First-principles data

formula  space group  system  functional  remark  result
cubic Al  Fm-3m, cubic  [001], [110] shear strain component = +2.25%  r²SCAN  -  mean distance to the nearest neighbour 2.802 Å; shortest distance from Al to its first shell of neighbours 2.802 Å; longest distance from Al to its first shell of neighbours 2.847 Å
MgLaCo2Sb2  P-3m1  -  MS0  -  density of states within about 0.2 eV of the Fermi level 0.671 states/eV per atom
orthorhombic In2BiS4  Imma, orthorhombic  +1.5% axial strain in the [010] direction  PET-MAD-S 1.6 (machine-learned potential)  doubtful: it relaxed to a cell whose proportions differ from the given one's by over 8%  volume 26 Å³/atom
CuNb2Sb3  P-4m2  -  optB88-vdW  -  density of states within about 0.2 eV of the Fermi level 0.597 states/eV per atom; shear modulus (Hill average) 69.99 GPa; Young's modulus (Hill average) 174.7 GPa; elastic constant C11 181.2 GPa; elastic constant C12 92.07 GPa; elastic constant C13 71.17 GPa